Simulation summary

Within DFT (PBEsol), the band of the scissor of NH2 bonded to Hf and Si (mixed with the scissor of NH2 bonded to Hf; 4 modes per cell) at the reacting site after the step N-HfCl3* + NH3 → N-HfCl2(NH2)* + HCl (earlier: HfCl4 binds at N-H and loses Cl as HCl) on β-Si3N4(0001) covered with NH2 (6.0 nm⁻²) and NH (6.0 nm⁻²) (slab model with a cell area of 1.5 nm²) (remark: such values missed their lab check in r2SCAN+rVV10; the product may have lower forms) is found to have an intensity-weighted band center in the harmonic approximation of 1480 cm-1.

vacancy-compensated Cd-doped Pca2₁ HfO2, Cd on 9.38% of cation sites and vacancies on 4.69% of O sites (zero pressure, one Hf29Cd3O61 SQS) was studied in HSE06 hybrid DFT (remark: not checked against measurements), where its ε∞ (mean) equals 4.34.

anatase TiO2 with 1 Al for Ti and 1 V for Ti in 16 formula units (lowest arrangement found, stress-free) was studied in DFT (PBEsol) (remark: the same calculation in r2SCAN+rVV10 missed its lab check; these methods wrongly put other TiO2 phases below rutile), where its energy relative to rutile equals -36.5 meV per formula unit.

V5Si3 (space group I4/mcm) was studied in r2SCAN meta-GGA, where its a-axis length equals 9.351 angstrom and its c-axis lattice parameter equals 4.695 angstrom. Experiment gives V5Si3 (I4/mcm) a = 9.428, c = 4.755 Å (tetragonal).

Within rev-vdW-DF2//r2SCAN+rVV10, the reaction HfCp(NMe2)3 → C11H22HfN3* + H* (by C-H scission; HfCp(NMe2)3 = (cyclopentadienyl)tris(dimethylamido)hafnium) at a full inhibitor layer of butanal (bound by butanal → C4H7O* + ½ H2; 3.8 per nm²) on clean (0001) facet of Ru (1.57 nm² periodic slab model) (remark: not checked against measurements; a product has no bond to the surface, and might desorb) is found to have a reaction energy to the adsorbed products, relative to the separated reactants of -0.05 eV.

Within optB88-vdW//rev-vdW-DF2, N2 adspecies on the Al termination of RuAl(100) (remark: the same calculation in rev-vdW-DF2 missed its lab check) is found to have an E_ads (negative if bound) of -0.72 eV and an E_f (vs. NH3(g), H2(g)) of 0.83 eV.

Within LAK, Y4C5 (space group Pbam, no. 55) (relaxed using the r2SCAN functional, c the shortest axis and b the longest) is found to have a ballistic conductance per unit area across the (001) plane of 0.395 ×10¹⁵ S/m², a ballistic conductance per unit area across the (100) plane of 0.290 ×10¹⁵ S/m², a ballistic conductance per unit area across the (010) plane of 0.312 ×10¹⁵ S/m², a ballistic conductance per unit area across the (110) plane of 0.312 ×10¹⁵ S/m², a ballistic conductance per unit area across the (101) plane of 0.391 ×10¹⁵ S/m² and a ballistic conductance per unit area across the (011) plane of 0.398 ×10¹⁵ S/m².

F_O-P_Si in alpha-quartz silicon dioxide (space group P3_221, no. 154) (charge +1, spin 1/2, about C1 symmetry, nucleus: O with 2 Si at 1.61 to 1.62 Å, 3.32 Å from the atom with the most spin) was studied in PBEsol on HSE06 geometries (remark: this charge is never the stable one), where its isotropic ¹⁷O HFCC equals -3.01 MHz, its anisotropic ¹⁷O hyperfine coupling constant b (A∥ = a + 2b) equals -1.14 MHz, its ¹⁷O nuclear quadrupole coupling e²Qq/h equals -5.05 MHz and its N↑ − N↓ in the atom's Voronoi cell equals 0.011 electrons.

Within CCSD(T)//ωB97X-D3(BJ), gaseous SiH3(OPh) (name: (phenoxy)silane) (remark: not checked against measurements) is found to have an ionization energy without geometry relaxation of 8.73 eV and an IP_ad of 8.36 eV.

Within PBEsol on r2SCAN+rVV10 geometries, Ruddlesden-Popper Ba3Ti2O7 ((001) film at +2% biaxial strain, space group Fmm2, the ideal Ruddlesden-Popper cell's axes a ≤ b) (remark: not checked against measurements) is found to have a mean Z*aa(Ba) of 2.72 e, an average Born effective charge of Ba along the b axis of 2.72 e, an average Born effective charge of Ba along the c axis of 2.87 e, a mean Z*aa(Ti) of 5.55 e, an average Born effective charge of Ti along the b axis of 5.55 e and an average Born effective charge of Ti along the c axis of 5.56 e.

BaLiGe2 (space group Pnma, no. 62) (after r2SCAN structural relaxation, unit cell with b < a < c) was studied in r2SCAN + spin-orbit coupling + Boltzmann transport with a constant mean free path (remark: the same calculation in r2SCAN missed its lab check; the mean Hall coefficient's sign depends on the scattering that is assumed; so anisotropic that a polycrystal's value can lie far from the mean), where its 295 K ordinary Hall coeff. (low field, B along a, − for electrons, + for holes) equals -5.20 ×10⁻¹⁰ m³/C, its ordinary RH at 295 K (H ∥ b, low-field limit, negative if electron-like) equals -8.66 ×10⁻¹⁰ m³/C, its ordinary part of the weak-field Hall coefficient at 295 K for H//c (RH < 0 if electron-like) equals -0.225 ×10⁻¹⁰ m³/C and its ordinary RH at 295 K (low-field limit, directional average, negative if electron-like) equals -4.70 ×10⁻¹⁰ m³/C.

Within PBE0-D3(BJ)/SMD//B3LYP-D4, Si–C bond cleavage in the SiC or SiCO cluster model Si(OH)3-CH2Si(OH)3 by OH⁻ in aqueous solution (explicit solvation by 3 further H2O, 1 mol dm⁻³ etchant, by an associative mechanism) (remark: this method missed its lab check) is found to have an effective activation Gibbs energy at 25 °C (maximum rise above the lowest preceding minimum, reactants included) of 107.1 kJ mol⁻¹ and a log10 k (Eyring, per bond, k in s⁻¹, 25 °C, 1 M etchant) of -6.0.